Calculated properties

MgZnSe2 in P-4m2, La on Zn's site, an ordered alloy; DD-RSH-CAM (remark: this charge state isn't settled); distance between La and its nearest neighbor Se in the +1 charge state 2.83 Å; displacement of La from the lattice site in charge state +1 0.02 Å; distance between La and its nearest neighbor Se in the -1 charge state 2.84 Å; displacement of La from the lattice site in charge state -1 0.22 Å